Computed values

Ga2Al2PAs3 (space group Cm); DFT-PBEsol; a: 13.17 Å; cell length b: 3.971 Å; lattice constant c: 6.880 Å; ρ: 4.210 g/cm³; average nearest-neighbor distance ⟨d<sub>NN</sub>⟩: 2.411 Å; β angle of the conventional unit cell: 100.0 °
C<sub>2</sub>CrTa (space group R-3m, rhombohedral), FM; DFT-PBE; atomic volume: 10.1 Å³ per atom
NiWO<sub>4</sub> (nickel(II) tungstate) (space group P2/c, monoclinic), ε_[100] = +2%, uniaxial; DFT-r2SCAN (remark: not the ground state); distance from oxygen to the furthest atom in its first coordination sphere: 2.121 Å; strain averaged over the two transverse directions: -0.590 %
Mo4SSeTe6 (space group Pm), -0.5% uniaxial strain along [010]; r2SCAN+D3(BJ); directionally averaged hole effective mass (harmonic mean): 1.392 mₑ; strain energy: 0.291 meV per atom; uniaxial stress (tension positive): -0.703 GPa
rhombohedral BaTiO3 (space group R3m), +0.8% biaxial strain in the (0001) plane; optB86b-vdW+U (remark: doubtful); strain energy: 1.673 meV per atom; mean in-plane stress (negative in compression): 2.840 GPa
cubic perovskite lead metastannate; LAK; shear modulus (VRH average): 92.01 GPa; polycrystalline Young's modulus (Hill): 233.3 GPa; c<sub>11</sub>: 291.9 GPa; c<sub>12</sub>: 105.4 GPa; c<sub>44</sub>: 91.18 GPa
BiP<sub>2</sub>RbSe<sub>6</sub> (space group P2<sub>1</sub>, monoclinic); PET-OMat-S (machine-learned potential) (remark: without LO-TO splitting); highest phonon wavenumber at q = 0 (without LO–TO splitting): 485 cm-1
AsNa<sub>6</sub>PSe<sub>8</sub> (space group P-4, tetragonal), (001) plane strained biaxially by +1.5%, remaining dimensions unchanged; HSE06@PBE; calculated E<sub>gap</sub>: 1.57 eV
Si<sub>7</sub>Sn (space group R3, rhombohedral), -3% isotropic strain within the (11-20) plane; DFT-PBEsol; lattice constant c: 5.528 Å; ρ: 3.562 g/cm³; average nearest-neighbor distance ⟨d<sub>NN</sub>⟩: 2.357 Å; distance from silicon to the closest atom in its first coordination shell: 2.306 Å; distance from silicon to the furthest atom in its first coordination sphere: 2.573 Å; (11-20) out-of-plane strain: 1.767 %
Br<sub>3</sub>I<sub>3</sub>La<sub>2</sub> (space group P-6, hexagonal); PET-MAD-S 1.6 (machine-learned potential); shear modulus (VRH average): 14.10 GPa; polycrystalline Young's modulus (Hill): 36.08 GPa; c<sub>11</sub>: 37.72 GPa; c<sub>12</sub>: 13.81 GPa; c<sub>13</sub>: 26.11 GPa; c<sub>33</sub>: 51.67 GPa
GeSi<sub>2</sub> (space group Cm, monoclinic), ε_[100] = -2%, uniaxial; DFT-PBE; calculated E<sub>gap</sub>: 0.39 eV
Cu<sub>2</sub>H<sub>2</sub>OS (space group Pm, monoclinic), +0.8% isotropic strain within the (001) plane; MACE-MPA-0 (machine-learned potential) (remark: without LO-TO splitting); highest phonon wavenumber at q = 0 (without LO–TO splitting): 3477 cm-1
GeSi5 (space group P3m1); MS2; atomic volume: 20.5 Å³ per atom
CrMo<sub>3</sub>O<sub>12</sub> (space group Pm, monoclinic); rev-vdW-DF2; directionally averaged hole effective mass (harmonic mean): 1.781 mₑ
SnO<sub>2</sub> (stannic oxide) (space group P6<sub>2</sub>22, hexagonal); DFT-PBE; a: 6.030 Å; lattice constant c: 6.637 Å; ρ: 3.592 g/cm³; average nearest-neighbor distance ⟨d<sub>NN</sub>⟩: 1.949 Å; d<sub>min</sub>(Sn–any atom): 1.949 Å [measured: SnO2 (cassiterite, P42/mnm): density = 6.99 g/cm³ (pure material)]
CaO<sub>6</sub>Ru<sub>2</sub>Sr (space group Imm2, orthorhombic); DFT-r2SCAN; density of electronic states g(E) within roughly 0.2 eV on either side of the Fermi level: 0.276 states/eV per atom; spin polarisation of the electronic states near the Fermi level: -99.64 %; largest on-site spin moment: 1.455 μ_B
ZrN (zirconium mononitride) (space group P6<sub>3</sub>/mmc, hexagonal), (0001) plane strained biaxially by +1.6%, remaining dimensions unchanged; DFT-PBEsol; wavenumber of the lowest-lying optical phonon at the Brillouin zone centre (negative if imaginary): 167.8 cm-1
Ga<sub>2</sub>In<sub>3</sub>N<sub>6</sub>Sc (space group Cm, monoclinic), with the lattice vectors of ScIn<sub>3</sub>Al<sub>2</sub>N<sub>6</sub>; DFT-PBEsol (remark: doubtful); directionally averaged hole effective mass (harmonic mean): 1.221 mₑ
Al<sub>2</sub>As<sub>2</sub>Mg (space group R-3m, rhombohedral); PBEsol+D3(BJ); density of electronic states g(E) within roughly 0.2 eV on either side of the Fermi level: 0.055 states/eV per atom
HfO<sub>8</sub>Ti<sub>3</sub> (space group C2/m, monoclinic); DFT-PBE (remark: doubtful); electron effective mass: 0.92 mₑ
Co<sub>6</sub>NbTa (space group P4/mmm, tetragonal); SevenNet-0 (machine-learned potential); atomic volume: 12.1 Å³ per atom
hexagonal ordered InGa₀.₅Al₀.₅S₃ (space group #187); RPBE+D3; heat of formation: -0.69 eV/atom
Y3C2Br (space group P-3m1), +1.5% biaxial strain in the (0001) plane, other dimensions held; DFT (LDA); strain energy: 6.500 meV per atom; mean in-plane stress (negative in compression): 3.699 GPa
layered α-lithium aluminum oxide; DFT-PBEsol; static dielectric constant κ: 11.3
Ga<sub>2</sub>Ge<sub>2</sub>Pd<sub>3</sub>Pt (space group Pm, monoclinic); DFT-PBEsol; atomic volume: 15.6 Å³ per atom
Ti3VO8 (space group C222), -3% uniaxial strain along [100]; PET-OMat-S (machine-learned potential); atomic volume: 11.6 Å³ per atom
Al<sub>2</sub>AsSb (space group R3m, rhombohedral); DFT (LDA); atomic volume: 25.6 Å³ per atom
Al<sub>2</sub>Ir (space group Fm-3m, cubic); MS2; density of electronic states g(E) within roughly 0.2 eV on either side of the Fermi level: 0.415 states/eV per atom; mean magnitude of the group velocity on the Fermi surface: 8.520 10⁵ m/s
LaSc2S4Br (space group P4/mmm), +4.5% shear strain between [001] and [100]; DFT-r2SCAN; wavenumber of the lowest-lying optical phonon at the Brillouin zone centre (negative if imaginary): 25.42 cm-1
Ca4SbB3O10 (space group Cm); PBE+D4 (remark: doubtful: it includes the strain energy of another functional's geometry); heat of formation: -2.73 eV/atom
AgAlAu<sub>4</sub> (space group P-6m2, hexagonal); BLYP; heat of formation: -0.15 eV/atom
C<sub>5</sub>NbTa<sub>4</sub> (space group R-3m, rhombohedral); PET-MAD-S 1.6 (machine-learned potential); c<sub>44</sub>: 200.2 GPa; Poisson's ratio (Voigt–Reuss–Hill average): 0.268; polycrystalline longitudinal sound velocity: 5.722 km s⁻¹; v<sub>t</sub> (polycrystal): 3.224 km s⁻¹; θ<sub>D</sub> from the mean sound velocity: 478.0 K